DFT results

| Crystal | Symmetry | Theory | Result |
|---|---|---|---|
| RaMg2SeS2 | Immm | DFT-LDA | conduction-band effective mass 0.40 m_e |
| ScZrInGa | P4mm | OFR2 | formation energy -0.51 eV per atom |